{"formula": "bond scission of adsorbed CH₃C(CH₃)NCHCH that gives CH₃CCH₃* and CHCHN* on the Al-terminated (100) surface of NiAl", "xc": "optB88-vdW//rev-vdW-DF2", "remark": "the same calculation in rev-vdW-DF2 missed its lab check", "energy barrier for the surface reaction from the adsorbed initial state [eV]": 0.75}
{"formula": "Al(CH₃)₃_ads → Al(CH₃)₂_ads + CH₃_ads on the Rh(211) slab (areal density of preadsorbed CH₃ = 7.5 nm⁻²)", "case": "lateral cell area: 1.07 nm²", "xc": "optB88-vdW//rev-vdW-DF2", "remark": "the same calculation in rev-vdW-DF2 missed its lab check on clean surfaces' barriers; an adsorbed state may be short-lived; it may split as it lands; the layer rearranges into a higher form than its reference, and a lower one may exist", "energy barrier for the surface reaction from the adsorbed initial state [eV]": 1.25}
{"formula": "the reaction Cu(P(CH3)3)(acac)* → Cu(P(CH3)3)* + acac* on Al-terminated θ-CuAl2(001) precovered with 21.9 Cu per nm²", "case": "1.83 nm² cell, acac: acetylacetonate", "xc": "RPBE//rev-vdW-DF2", "remark": "the surface itself rearranges; a bond is so stretched that an adsorbate may be little more than its pieces; the layer rearranges into a lower form than its reference; an adsorbed state may be short-lived; it may split as it lands; the saddle has no imaginary mode on a rigid slab; counts from the reactant's rearranged layer; the layer is metastable", "energy barrier for the surface reaction from the adsorbed initial state [eV]": 0.42}
{"formula": "cyclo[CH₂CH₂CH₂CH₂CH₂]* + * → cyclo[CH₂CH₂CH₂CH₂CH]* + H* on Mo/Si-terminated MoSi₂(110) of the tetragonal polymorph", "xc": "optB88-vdW//rev-vdW-DF2", "remark": "the same calculation in rev-vdW-DF2 missed its lab check", "energy barrier for the surface reaction from the adsorbed initial state [eV]": 1.05, "apparent activation barrier, referenced to the gas-phase reactant [eV]": 0.35}
{"formula": "reaction W(C6H6)* → W(cyclo[CCHCHCHCHCH])* + H* on W(110)", "xc": "optB88-vdW//rev-vdW-DF2", "remark": "the same calculation in rev-vdW-DF2 missed its lab check; an adsorbate's ring lies on the surface, and has nearly left its metal", "energy barrier for the surface reaction from the adsorbed initial state [eV]": 0.89}
{"formula": "dissociation of adsorbed Si₃H₈ into adsorbed SiH₃SiHSiH₃ and adsorbed H on the Si-terminated (011) surface of MnP-type RhSi (b < a < c setting) precovered with 8.8 Cl per nm²", "case": "lateral cell area: 1.58 nm²", "xc": "RPBE//rev-vdW-DF2", "remark": "the barrier may be far too high, as the path may not begin at the reactant's lowest pose; the layer rearranges into a higher form than its reference, and a lower one may exist; the barrier may be too low, as DFT didn't follow the whole path; the reactant is unbound in this method, so this means little", "energy barrier for the surface reaction from the adsorbed initial state [eV]": 1.13}
{"formula": "dissociation of SiI₃* into SiI₂* and I* on the Si-terminated HfSi(210) surface (lattice parameters b < c < a)", "xc": "RPBE//rev-vdW-DF2", "remark": "an adsorbate has partly split; further bonds break past the saddle", "energy barrier for the surface reaction from the adsorbed initial state [eV]": 0.00}
{"formula": "elementary step CH₃OH* → CH₂OH* + H* on the Ru(0001) surface precovered by 3.1 Me-amd nm⁻²", "case": "1.59 nm² cell, Me-amd: N,N'-dimethylacetamidinate", "xc": "RPBE//rev-vdW-DF2", "remark": "the reactant is unbound in this method, so this means little", "energy barrier for the surface reaction from the adsorbed initial state [eV]": 1.83}
{"formula": "PH₂(ads) → PH(ads) + H(ads) on the Pt(111) surface", "xc": "RPBE//rev-vdW-DF2", "energy barrier for the surface reaction from the adsorbed initial state [eV]": 0.27}
{"formula": "reaction Ir(C2H4)2(acac)* → Ir(C2H4)(acac)* + C2H4* on Ir(211) precovered with 2.2 Si per nm²", "case": "1.82 nm² cell, acac: acetylacetonate", "xc": "rev-vdW-DF2", "remark": "this method missed its lab check on clean surfaces' barriers; an adsorbed state may be short-lived; only an estimate, as no saddle converged", "energy barrier for the surface reaction from the adsorbed initial state [eV]": 0.60}
{"formula": "the reaction MoCp(CO)2(NO)* → Mo(CO)2(NO)* + (Cp)* on Mo(321) precovered with 10.8 O per nm²", "case": "1.67 nm² cell", "xc": "RPBE//rev-vdW-DF2", "remark": "the surface itself rearranges; the layer rearranges into a higher form than its reference, and a lower one may exist; only an estimate, as no saddle converged", "energy barrier for the surface reaction from the adsorbed initial state [eV]": 2.17, "apparent activation barrier, referenced to the gas-phase reactant [eV]": 2.18}
{"formula": "dissociation of adsorbed Hf(N(CH₃)₂)(Cp) into adsorbed Hf(N(CH₃)₂) and adsorbed Cp on the Hf/N-terminated HfN(100) surface", "xc": "optB88-vdW//rev-vdW-DF2", "remark": "the same calculation in rev-vdW-DF2 missed its lab check; close to its periodic image, so may depend on the cell's size", "energy barrier for the surface reaction from the adsorbed initial state [eV]": 1.82}
{"formula": "the reaction CH2CHCHCO* → CH2CCHCO* + H* on Al/Ru-terminated RuAl(110)", "xc": "optB88-vdW//rev-vdW-DF2", "remark": "the same calculation in rev-vdW-DF2 missed its lab check", "energy barrier for the surface reaction from the adsorbed initial state [eV]": 0.70, "apparent activation barrier, referenced to the gas-phase reactant [eV]": -1.95}
{"formula": "the reaction Al(C2H5)(CH3)* → Al(CH3)* + C2H5* on Al-terminated D023-ZrAl3(110)", "xc": "rev-vdW-DF2", "remark": "this method missed its lab check; the top lies below the separated reactants or products", "energy barrier for the surface reaction from the adsorbed initial state [eV]": -0.04}
{"formula": "cleavage of adsorbed SiH₂I₂ to adsorbed SiHI₂ plus adsorbed H on Ru/Si-terminated CsCl-type RuSi(110) precovered to 3.1 PF₃ per nm²", "case": "lateral cell area: 0.97 nm²", "xc": "RPBE//rev-vdW-DF2", "remark": "it may split as it lands; the reactant is unbound in this method, so this means little", "energy barrier for the surface reaction from the adsorbed initial state [eV]": 0.11}
{"formula": "the reaction CH3CH(CH3)N* → CH3CH(CH2)N* + H* on Co/Si-terminated CoSi2(110)", "xc": "RPBE//rev-vdW-DF2", "energy barrier for the surface reaction from the adsorbed initial state [eV]": 1.32}